Calculated properties

A Ga atom (bonded to 4 N at 1.93 to 1.99 Å; 3.4 Å from the defect's centre; 4.2 Å into the GaN from the interface at the N face (000-1) of GaN) at interstitial H (charge +1; 5.4 Å into the GaN from the interface at the N face (000-1) of GaN) in a stack of Al₂SiO₅/GaN(0001) stack was studied in HSE06 (remark: one small model of the interface), where its IAO atomic charge of gallium in the electronic ground state equals 0.86 e.